PBE0 predicts that Lu4S5O (space group C2) has a computed maximum gap around the Fermi energy of 4.098 eV and a computed HOMO-LUMO gap of 4.098 eV.